GaAl3P4 [P-43m], interstitial N, an ordered alloy / HSE06 (remark: a lower state may be missing; a charge may not be stable; this method missed its lab check) / highest stable charge state: 2 e
Al2SbAs [P-4m2], Sr on Al's site, an ordered alloy / r2SCAN+rVV10 with HSE06 band edges (remark: this method missed its lab check) / highest stable charge state: 1 e / lowest thermodynamically stable charge state: -1 e